DFT results

monoclinic HfO2 (P21/c), S on O's site next to Ti on Hf's site, charge -2, spin 1, on the O site with 3 Hf at a mean 2.08 Å, about C1 symmetry, nucleus: Hf with 6 O at 2.05 to 2.32 Å and 1 S at 2.36 Å, 4.42 Å from the atom with the most spin | PBEsol on HSE06 geometries (remark: hardly checked against measurements for such a metal; the isotropic part lacks core polarization) | isotropic component of the ¹⁷⁷Hf hyperfine tensor 5.80 MHz | ¹⁷⁷Hf dipolar HFC A_dip (A∥ = A_iso + 2A_dip) 0.31 MHz